DFT results

At the r²SCAN level, Ra₈Hg₄Sn₃Bi in Pm3̄m, cubic shows a shear modulus of 14 GPa and a Young's modulus of 34 GPa. At the r²SCAN level, Mg2IrAg in Fm-3m shows a shear modulus of 32 GPa and a Young's modulus of 88 GPa. According to r²SCAN, Y₂ScIrS₆ in P2₁/c, monoclinic has a shear modulus of 45 GPa and a Young's modulus of 116 GPa. According to r²SCAN, HfZrN2 in P63/mmc has a shear modulus of 175 GPa and a Young's modulus of 431 GPa. According to r²SCAN, LiNbO3-type ZnSnO3 in R3c has a shear modulus of 84 GPa and a Young's modulus of 221 GPa. According to r²SCAN, Fe₆Co in R3̄m, rhombohedral has a shear modulus of 67 GPa and a Young's modulus of 180 GPa. According to r²SCAN, LiBe₂AlS₄ in Pna2₁, orthorhombic has a shear modulus of 41 GPa and a Young's modulus of 104 GPa. At the r²SCAN level, IrTeSe in Pnma, orthorhombic shows a shear modulus of 54 GPa and a Young's modulus of 136 GPa. According to r²SCAN, V3Mo7Se18 in R-3m has a shear modulus of 35 GPa and a Young's modulus of 84 GPa. According to r²SCAN+rVV10, TlCu₂SbSe₄ in P3₁21, trigonal has a shear modulus of 19 GPa and a Young's modulus of 50 GPa. At the r²SCAN level, Fe₅Te₄ in P4mm, tetragonal shows a shear modulus of 24 GPa and a Young's modulus of 60 GPa. According to r²SCAN+rVV10, HfTe in P6̄m2, hexagonal has a shear modulus of 63 GPa and a Young's modulus of 160 GPa. At the r²SCAN+U level, PdMoO₄ in Cmmm, orthorhombic shows a shear modulus of 84 GPa and a Young's modulus of 223 GPa. According to r²SCAN+rVV10, zinc-blende ZnS in F-43m has a shear modulus of 35 GPa and a Young's modulus of 93 GPa. When it is measured, the shear modulus is 31.2 GPa (β) and the Young's modulus is 75 GPa (zincblende). At the r²SCAN+U level, CaFe₃Ti₄O₁₂ in R3, rhombohedral shows a shear modulus of 106 GPa and a Young's modulus of 272 GPa. At the r²SCAN level, Pb6Bi4SnTe11Se2 in P-1 shows a shear modulus of 19 GPa and a Young's modulus of 47 GPa.